[OFR2] Ta5Nb3N8 (space group Amm2): calculated electronic band gap = 0.00 eV
[r2SCAN-L] Au3Ge2(110) surface (space group P-1), 8.9 Å slab: calculated electronic band gap = 0.00 eV
[HSE06 hybrid DFT] AgIn (space group P2_1/m): calculated electronic band gap = 0.00 eV
[r2SCAN meta-GGA] AgAuCd4Ga2O8 (space group C2): calculated electronic band gap = 0.00 eV
[HSE06 hybrid DFT] RbGeVCl6(11-20) surface (space group P312), 9.8 Å slab: calculated electronic band gap = 1.79 eV
[AM05] Sr4Sb2O(100) surface (space group I4mm), 4.9 Å slab: calculated electronic band gap = 1.53 eV
[HSE06 hybrid DFT] Y2CN2O2(11-20) surface (space group P-3m1), 9.2 Å slab: calculated electronic band gap = 4.05 eV
[HSE06 hybrid DFT] Ti6C3S2 (space group C2/m): calculated electronic band gap = 0.00 eV
[HSE06 hybrid DFT] Mn3N, (11-20) film, about 8 Å thick, with Re for the outermost Mn: calculated electronic band gap = 0.00 eV
[DFT (PBEsol)] CaPdAgSi2(100) surface (space group I-4m2), 6.3 Å slab: calculated electronic band gap = 0.00 eV
[DFT (PBEsol)] NbW5Mo4 (space group P4/mmm): calculated electronic band gap = 0.00 eV
[DFT (PBEsol)] YCoSb2 (space group P4/nmm): calculated electronic band gap = 0.00 eV